First-principles data

We ran r²SCAN+rVV10 on wurtzite Al0.75Sc0.25N with Zn on 8.33% of the cation sites and Si on 8.33% of the cation sites (stress-free, one quasi-random Al28Sc12Si4Zn4N48 cell, single domain) and found that its clamped-ion piezoelectric stress constant e33 is -0.57 C/m2, its internal-strain contribution to the piezoelectric constant e33 is 2.69 C/m2 and its unrelaxed-ion elastic constant C33 is 399 GPa.
We ran PBE0-D3(BJ)//ωB97X-D3(BJ) on the dipolar dissociation (DD) channel e⁻ + RuClBr3 → Br⁻ + [RuClBr2]⁺ + e⁻ (gas phase) (remark: not checked against measurements; a ground state's spin is unsure) and found that its thermochemical reaction threshold ΔE(0 K) is 7.92 eV.
When the etch step CH3Cl(g) → CH3 (on 1 O) + Cl (on 1 Zr) (CH3Cl breaking its C-Cl bond) on unmodified (-111) face of monoclinic-phase ZrO2 (periodic surface cell, 1.33 nm² in area) is calculated with r²SCAN+rVV10 (remark: not checked against measurements), the reaction barrier with respect to the adsorbed reactant is 1.40 eV, the ΔE_TS (relative to the separated reactants) is 0.62 eV, the energy barrier for the back reaction is 2.11 eV and the overall activation barrier (maximum energy increase from any state to a subsequent one) is 1.40 eV.
When carbon at an interstitial site (C_i) in ruthenium metal (Ru) in P63/mmc (preferred site, C with 6 Ru nearest neighbors, CH4 as C source and H2 as by-product) is calculated with r²SCAN+rVV10 on rescaled r²SCAN geometries (remark: the same calculation in r2SCAN missed its lab check on heats of solution), the solution energy E_sol excluding zero-point energy is 2.90 eV and the energy of solution corrected for zero-point vibrations using r2SCAN frequencies is 2.35 eV.
When a single gas-phase pair of neutral Sr and Rh atoms (lowest-energy state found, with respect to the isolated atoms) is calculated with scalar-relativistic PBE0 (remark: not checked against measurements), the interaction energy at a separation of 0.3 Å is 10275.1 eV, the interaction energy at a separation of 0.35 Å is 6959.2 eV, the interaction energy at a separation of 0.4 Å is 4950.3 eV, the interaction energy at a separation of 0.45 Å is 3480.7 eV, the interaction energy at a separation of 0.5 Å is 2498.6 eV and the interaction energy at a separation of 0.6 Å is 1399.5 eV.
When adsorbed atomic H on the (110) surface of Mo in Im-3m (unreconstructed, with the step along [1-11], on the vicinal (5 4 -1) surface with terraces 11.5 Å wide, one H per 8.1 Å of step, with H at the step, bonded to 2 Mo of the step's foot and 1 Mo of the terrace) is calculated with PBEsol (remark: not checked against measurements; on a coarse k-mesh; may be a saddle), the E − E(most stable step site) is 0.22 eV.
When a surface Ir atom (bonded to 9 Ir, and to 2 C of the adsorbate; 0.2 Å above the adsorbate-free surface's top heavy atom) beside intact adsorbed CpH on pristine Ir(111) (θ = 0.98 nm⁻²) is calculated with r²SCAN ΔSCF on r²SCAN+rVV10 geometries (remark: its lab check passed, but had no case like this), the Ir 4f7/2 BE (vs. E_F, one-point calibration to experiment) is 60.62 eV, the Ir 4f7/2 binding energy shift relative to the substrate peak is -0.18 eV, the initial-state contribution to the Ir 4f7/2 core-level shift relative to the substrate peak is -0.37 eV and the final-state contribution to the Ir 4f7/2 core-level shift relative to the substrate peak is 0.19 eV.
We ran r2SCAN on complex of one oxygen vacancy and 2 hydrogen atoms near the a-HfO2/a-In2O3 interface (d_int = 1.3 Å (in a-In2O3, from interface #1)) (remark: one site in one model; one charge is only metastable; the glass itself may hold the carrier; the passivant doesn't stay bonded at the defect; a nearby site is lower; a lower state of another sort isn't counted; the same calculation in HSE06 missed its lab check) and found that its Fermi level above the amorphous In2O3 VBM at which charge states +4 and +2 have equal formation energy is 1.71 eV.
When polar HfO2 (Pca2_1, No. 29) with 12.5% Y occupancy of the cation positions, the dopants grouped on adjoining sites and 3.12% of the O positions left empty to compensate (zero external stress, Hf28Y4O62 periodic cell, one domain, index 1 for the long axis and 3 for the polar axis, pointing along P relative to fluorite) is calculated with PBEsol (remark: not checked against measurements), the elastic tensor component C11 is 326 GPa, the elastic tensor component C22 is 388 GPa, the elastic tensor component C33 is 381 GPa, the elastic tensor component C23 is 137 GPa, the elastic tensor component C13 is 103 GPa and the elastic tensor component C12 is 145 GPa.
When XeF2 adsorbed on hydroxylated monoclinic HfO2(-111), with 2.3 terminal OH and 2.3 bridging OH per nm² (coverage 0.76 per nm², intact) is calculated with r²SCAN+rVV10 (remark: not checked against measurements; at best metastable, as a reacted form is lower in r2SCAN+rVV10), the E_ad (negative values indicate attraction to the surface) is -1.05 eV.
When the aqueous [CrO3(OH)]⁻ ion (tetrahedral coordination, spin singlet) is calculated with ωB97M-V/SMD//B3LYP-D4 with no outer waters, the IAO-derived charge on the chromium atom is 1.43 e, the IAO partial charge of the OH ligand is -0.44 e, the mean q_IAO per oxo ligand is -0.67 e and the most positive H atomic charge (IAO) is 0.409 e.
When gaseous CF3CO (name: trifluoroacetyl radical) is calculated with ωB97M-V//ωB97X-D3(BJ), the C(2p) character of the hole left by vertical ionisation is 41 %, the O(2p) character of the hole left by vertical ionisation is 30 %, the C(2s) character of the hole left by vertical ionisation is 16 %, the F(2p) character of the hole left by vertical ionisation is 7 %, the fraction of the vertically ionized orbital outside the occupied free-atom shells is 6 % and the root-mean-square radius of the orbital emptied on vertical ionisation is 1.4 Å.